When Ga on Al's site next to Ge on Al's site in wurtzite AlN [P63mc] (charge 0, spin 1/2, about Cs symmetry, nucleus: Al with 4 N at 1.89 to 1.91 Å, 2.93 Å from the atom with the most spin, mean of 2 alike) is calculated with PBEsol on HSE06 geometries (remark: this charge is never the stable one; the isotropic part lacks core polarization), the a<sub>iso</sub>(²⁷Al) is -6.18 MHz and the b(²⁷Al) = (A<sub>∥</sub> − A<sub>iso</sub>)/2 is 1.28 MHz.